Computed values

With PBEsol, we obtain for an As-for-Se substitution in Be4SeTe3 (space group #115) (substitution level 1/8) a substitution energy of 1.93 eV.